compound	symmetry	case	method	remark	result
the reaction Ru(Me-amd)2(CO)2* → Ru(Me-amd)2(CO)* + CO* on Ru(0001) precovered with 4.4 C2H5 per nm²	-	1.59 nm² cell, Me-amd: N,N'-dimethylacetamidinate	harmonic transition-state theory on rev-vdW-DF2	this method missed its lab check on clean surfaces' barriers; the layer rearranges into a higher form than its reference, and a lower one may exist; the barrier may be too high, as the path starts above the reactants' lowest state; the search may have missed a lower arrangement of the layer; may be too fast, as any rise to the separated fragments isn't counted	log10(k_f/s⁻¹) at 200 °C 6.1; log10(k_f/s⁻¹) at 300 °C 7.3; log10(k_f/s⁻¹) at 400 °C 8.1
anatase (titanium(IV) oxide)	-	substitutional palladium impurity at the titanium site (Pd(Ti))	DD-RSH-CAM	-	nearest-neighbour distance d_NN of Pd (neighbour: O), charge -1 1.97 Å; displacement of Pd from the lattice site in charge state -1 0.00 Å; nearest-neighbour distance d_NN of Pd (neighbour: O), charge -2 1.96 Å; displacement of Pd from the lattice site in charge state -2 0.71 Å; nearest-neighbour distance d_NN of Pd (neighbour: O), charge -3 2.08 Å; displacement of Pd from the lattice site in charge state -3 0.31 Å
amorphous In-Ga-Zn oxide (In:Ga:Zn = 1:3:2)	-	Zn atom (bonded to 4 O; 3.72 Å from the defect) at interstitial H (charge -1; as H on metal; nearest metals Ga at 1.8 Å, In at 1.9 Å, Ga at 3.1 Å, Ga at 3.3 Å and Ga at 3.3 Å)	HSE06 on r²SCAN geometries	such values missed their lab check; a learned potential made the glass; usually not the lowest form at this charge; includes a lasting rearrangement of the glass	QCC C_Q for Zn-67 23.3 MHz
KTaO3	Pm-3m	cubic perovskite structure, in tension along [110], other stresses relaxed	DFT-r2SCAN	run without spin, though a magnetic state lies lower at the highest stress; past the first instability in r2SCAN	volumetric strain at a tensile strain of 30% 20.6 %; volumetric strain at a tensile strain of 32.5% 22.9 %; volumetric strain at a tensile strain of 35% 25.2 %; volumetric strain at a tensile strain of 37.5% 27.4 %; volumetric strain at a tensile strain of 40% 29.8 %; volumetric strain at a tensile strain of 42.5% 31.8 %